Simulation summary

When a (100)-oriented surface of ordered In0.8Ga0.2As (Imm2, no. 44) (8.6 Å thick film) is calculated with DFT-PBE, the CBM depth below vacuum is 4.1 eV.

We ran DFT (r2SCAN) on a thin (0001)-oriented layer of Ge3N4 (slab thickness of about 8 Å) and found that its CBM depth below vacuum is 5.2 eV.